DFT results

HSE12s predicts that Si5C2Ge3 (R3m) (at 4 GPa) has a density of states within about 0.2 eV of the Fermi energy of 0.092 states/eV per atom.
DFT (PBEsol) predicts that hexagonal CsBrCl₂ (P6₃/mmc, hexagonal) has a total (electronic + ionic) dielectric constant of 5.5.
HSE06 hybrid DFT predicts that rhombohedral Sn₅SSe₃Te (R3m, rhombohedral) has a computed band gap of 0.31 eV.
optB86b-vdW predicts that tetragonal Y₆Co₄NiPd (I4/mmm, tetragonal) has a density of states within about 0.4 eV of the Fermi energy of 0.643 states/eV per atom, a spin polarization P close to the Fermi level of -5.42 % and a largest atomic spin magnetic moment of 0.851 Bohr magnetons.
r2SCAN+rVV10 gives monoclinic CoBa₂I₆ (C2/m, monoclinic) an average of the 6 shortest interatomic distances from the Ba site of 3.508 Å.
DFT (PBEsol) predicts that tetragonal TiPtRu₂ (P4/mmm, tetragonal) (in the TiPtNi₂ lattice) has a resistivity ρ at 300 K of 10.4 uOhm cm.
PBEsol+DMFT predicts that triclinic CuAgTe₄O₁₀ (P-1, triclinic) has a computed band gap of 0.00 eV.
GW (G0W0@PBEsol) predicts that hexagonal Al₅C₃N (P6₃mc, hexagonal) (ε_biax = +3% in the (10-10) plane) has a computed direct gap Eg,dir of 2.384 eV.
DFT (PBEsol) gives MgTaRu2 (P4/mmm) a single-crystal elastic constant C13 of 106.9 GPa, a single-crystal elastic constant C33 of 251.3 GPa, a single-crystal elastic constant C44 of 79.49 GPa, a ν (Hill average) of 0.281, a longitudinal wave speed cL in a polycrystal of 5.243 km s⁻¹ and a speed of sound (shear waves, polycrystal) of 2.893 km s⁻¹.
r2SCAN meta-GGA predicts that SrAg2GaAl (Imm2) has a density of states within about 0.2 eV of the Fermi energy of 0.362 states/eV per atom, an isotropically averaged Drude plasma energy of 5.105 eV and a (ρλ)_avg over directions of 16.35 10⁻¹⁶ Ω m².
WC predicts that rhombohedral CaCuF₆ (R-3, rhombohedral) (ε_biax = -0.8% in the (0001) plane) (remark: doubtful: the average over energy may be far from the value at the Fermi level itself, and can even change the other way) has a density of states within about 0.2 eV of the Fermi energy of 0.642 states/eV per atom.
MACE-MPA-0 (machine-learned potential) gives orthorhombic HfTi₂C (Cmmm, orthorhombic) (remark: without LO-TO splitting) an ω_max(Γ) of 508 cm^-1.
HSE06 hybrid DFT gives tetragonal Al₂PAs (P-4m2, tetragonal) (2 GPa) a computed direct gap Eg,dir of 2.120 eV.
MS-B86bl predicts that tetragonal Sr₂CaAu (P4mm, tetragonal) has a formation energy from the elements of -0.35 eV per atom.
MACE-MPA-0 (machine-learned potential) predicts that orthorhombic Mg₂Ni₄AsP₃ (Amm2, orthorhombic) (sheared by +1.8% between the [100] and [001] axes) (remark: without LO-TO splitting) has an ω_max(Γ) of 446 cm^-1.
r2SCAN+D3(BJ)-ATM predicts that tetragonal SrCaO₂ (I4₁/amd, tetragonal) (under uniaxial strain of +3% in the [110] direction, other dimensions fixed) has a total (electronic + ionic) dielectric constant of 24.8.